Simulation summary

Compound	Space group	Method	Result
CaY4Zn5	P4/mmm	r2SCAN	elastic tensor component C11 92.1 GPa; elastic tensor component C12 39.8 GPa; elastic tensor component C13 41.8 GPa; elastic tensor component C33 91.2 GPa; elastic tensor component C44 45.4 GPa; elastic tensor component C66 46.2 GPa
Co₆NiAs₄	#187	r2SCAN	elastic tensor component C11 278 GPa; elastic tensor component C12 126 GPa; elastic tensor component C13 116 GPa; elastic tensor component C33 211 GPa; elastic tensor component C44 62.3 GPa
La₄Pd₅Au₂	#10	r2SCAN	elastic tensor component C11 126 GPa; elastic tensor component C12 66.7 GPa; elastic tensor component C13 75.3 GPa; elastic tensor component C22 126 GPa; elastic tensor component C23 69.0 GPa; elastic tensor component C33 129 GPa
SrMg6Ga2	P4/mmm	r2SCAN	elastic tensor component C11 73.4 GPa; elastic tensor component C12 19.9 GPa; elastic tensor component C13 34.3 GPa; elastic tensor component C33 54.6 GPa; elastic tensor component C44 37.1 GPa; elastic tensor component C66 32.6 GPa